La3NTe in Pnma | r²SCAN+rVV10 | enthalpy of formation -1.37 eV atom⁻¹